Simulation summary

a-In-Sn-O (In:Sn = 9:1) containing an H_i defect, 153-atom sample no. 4 by r2SCAN meta-GGA (remark: a learned potential made the glass; the activation energy is too high, to judge by measurements on In-Ga-Zn oxides) -> long-range migration barrier from the lowest-energy site, charge state +1 1.19 eV
interstitial H in amorphous In2O3 (in cells of 150 atoms), mean over samples by r2SCAN meta-GGA (remark: a learned potential made the glass; the activation energy is too high, to judge by measurements on In-Ga-Zn oxides) -> long-range migration barrier from the lowest-energy site, charge state +1 1.33 eV